Simulation summary

| Compound | Space group | Theory | Result |
|---|---|---|---|
| Zr2GeTe | R3m | DFT-r2SCAN | nearest neighbours (Zr–Ge) 2.66 Å; nearest neighbours (Zr–Te) 3.00 Å |
| CeInSe2 (cerium indium selenide) | R-3m | r²SCAN+rVV10 | nearest neighbours (Ce–Se) 2.98 Å; nearest neighbours (In–Se) 3.29 Å |
| Sc-Mg-Au-In compound ScMgAuIn | F-43m | DFT-r2SCAN | nearest neighbours (Mg–Au) 2.96 Å; nearest neighbours (Mg–In) 2.96 Å; nearest neighbours (Sc–Au) 2.96 Å |
| C14 MoBe2 | P63/mmc | DFT-r2SCAN | nearest neighbours (Be–Be) 2.18 Å; nearest neighbours (Mo–Be) 2.60 Å |
| Sc5Pt4In | P4/mmm | DFT-r2SCAN | nearest neighbours (Sc–Pt) 2.81 Å; nearest neighbours (Sc–In) 3.15 Å |
| CsCaZnF6 (cesium calcium zinc fluoride) | C2/m | DFT-r2SCAN | nearest neighbours (Zn–F) 1.88 Å; nearest neighbours (Ca–F) 2.18 Å; nearest neighbours (Cs–F) 2.94 Å |
| Na2Li2RhO4 | C2/m | DFT-r2SCAN | nearest neighbours (Li–O) 1.89 Å; nearest neighbours (Rh–O) 2.02 Å; nearest neighbours (Na–O) 2.31 Å |
| LiGeVTe3 | P2_1/m | r²SCAN+rVV10 | nearest neighbours (V–Te) 2.68 Å; nearest neighbours (Ge–Te) 2.69 Å; nearest neighbours (Li–Te) 2.83 Å |
| Co5Mg4Te3O18 | C2/c | r²SCAN+U | nearest neighbours (Te–O) 1.91 Å; nearest neighbours (Mg–O) 1.93 Å; nearest neighbours (Co–O) 1.96 Å |
| Sr-Mn-Ni compound Sr2Mn2Ni15 | R-3m | DFT-r2SCAN | nearest neighbours (Ni–Ni) 2.39 Å; nearest neighbours (Mn–Mn) 2.52 Å; nearest neighbours (Sr–Mn) 3.01 Å |
| Cu2Cr3TaS8 (copper chromium tantalum sulfide) | Pm | DFT-r2SCAN | nearest neighbours (Cu–S) 2.21 Å; nearest neighbours (Ta–S) 2.34 Å; nearest neighbours (Cr–S) 2.35 Å |
| Fe5CrP6O24 | R3 | r²SCAN+U | nearest neighbours (P–O) 1.50 Å; nearest neighbours (Fe–O) 1.90 Å; nearest neighbours (Cr–O) 1.92 Å |
| Li2CeSmSe4 (lithium cerium samarium selenide) | P2/m | DFT-r2SCAN | nearest neighbours (Li–Se) 2.87 Å; nearest neighbours (Sm–Se) 2.92 Å; nearest neighbours (Ce–Se) 2.96 Å |
| Na3YF7 (sodium yttrium fluoride) | Cm | DFT-r2SCAN | nearest neighbours (Y–F) 2.16 Å; nearest neighbours (Na–F) 2.24 Å |
| ZnBaSbH | P4/nmm | DFT-r2SCAN | nearest neighbours (Ba–H) 2.67 Å; nearest neighbours (Zn–Sb) 2.76 Å |
| Rh-Pt compound Rh5Pt4 | I4/mmm | DFT-r2SCAN | nearest neighbours (Rh–Pt) 2.69 Å; nearest neighbours (Rh–Rh) 2.69 Å |
| SrCo2SbN | Cmcm | DFT-r2SCAN | nearest neighbours (Co–N) 1.73 Å; nearest neighbours (Co–Sb) 2.63 Å; nearest neighbours (Sr–N) 2.77 Å |
| Sc3Al3C | Fd-3m | DFT-r2SCAN | nearest neighbours (Sc–C) 2.34 Å; nearest neighbours (Al–Al) 2.66 Å |
| ordered In0.5Al0.5Se | Cm | r²SCAN+rVV10 | nearest neighbours (Al–Se) 2.36 Å; nearest neighbours (In–Se) 3.01 Å |
| Ca-Zn-Bi compound CaZnBi | C2/m | r²SCAN+rVV10 | nearest neighbours (Zn–Zn) 2.49 Å; nearest neighbours (Zn–Bi) 2.82 Å; nearest neighbours (Ca–Zn) 3.13 Å |
| Ca2CdNpO6 | R3 | r²SCAN+U | nearest neighbours (Np–O) 2.07 Å; nearest neighbours (Cd–O) 2.25 Å; nearest neighbours (Ca–O) 2.31 Å |
| C11H17N3O3 | Pc | r²SCAN+rVV10 | nearest neighbours (H–N) 1.03 Å; nearest neighbours (C–H) 1.08 Å; nearest neighbours (C–O) 1.23 Å; nearest neighbours (C–N) 1.32 Å; nearest neighbours (C–C) 1.43 Å |
| Eu-Au compound Eu7Au3 | P6_3mc | DFT-r2SCAN | nearest neighbours (Eu–Au) 3.07 Å |
| Y2Pd3Al5 | Ibam | DFT-r2SCAN | nearest neighbours (Pd–Al) 2.48 Å; nearest neighbours (Y–Al) 3.12 Å |